First-principles data

orthorhombic tridymite (SiO2) in C2221, +2% biaxial strain in the (001) plane, other dimensions held / BKS (force field) / lowest optical phonon at the zone centre (negative if imaginary): 30.92 cm⁻¹
Fe2PtNi9 in #123 / EAM (force field) (remark: without LO-TO splitting) / highest zone-center phonon frequency: 309 cm-1
InAlPSb in #156, +2% biaxial strain in the (10-10) plane, other dimensions held / PBE / mean distance to the nearest neighbour: 2.614 Å / shortest distance from P to its first shell of neighbours: 2.548 Å / longest distance from P to its first shell of neighbours: 2.624 Å
Ge3S2Se in #164 / PBEsol / density: 5.049 g/cm³ / mean distance to the nearest neighbour: 2.698 Å / lattice constant a: 3.826 Å / lattice constant c: 18.73 Å / mean distance from the Ge site to its 6 nearest neighbours: 2.705 Å
KHg2 in #74, +2.4% uniaxial strain along [100], other dimensions held / PBE / mean distance to the nearest neighbour: 3.351 Å / shortest distance from Hg to its first shell of neighbours: 3.185 Å / longest distance from Hg to its first shell of neighbours: 3.262 Å
Bi2FeAlO6 in R-3, +1% biaxial strain in the (0001) plane / PBEsol (remark: doubtful) / mean electron effective mass: 3.53 m_e
Nb4Sb2O in #187 / MACE-MPA-0 (machine-learned potential) (remark: doubtful: it relaxed to a cell whose proportions differ from the given one's by over 8%) / lowest optical phonon at the zone centre (negative if imaginary): -51.92 cm⁻¹
wurtzite AlAs, +1.5% shear strain between [0001] and [11-20] / GW (G0W0@PBEsol) / calculated smallest direct gap: 2.510 eV; vs experimental value: unstrained AlAs (zincblende, F-43m): smallest direct gap = 2.95 eV (300 K)
ordered Sn0.25Si0.25Ge0.5 in #160, -2.4% uniaxial strain along [0001] / PBEsol / mean transverse strain: 0.477 %
GeSe, nanosheet, +3% biaxial strain in its plane / r²SCAN / electron affinity: 3.59 eV
AgLaO2 in R-3m / PBEsol / lowest optical phonon at the zone centre (negative if imaginary): 33.62 cm⁻¹
YMnGe2O7 in #67 / r²SCAN / largest spin moment on one atom: 3.730 μB